DFT results

compound  method  shortest interatomic distance across the interface [Å]
P63/mmc Mg(10-10) on Pnnm PtGe2(101), fit 2  r2SCAN+rVV10  2.55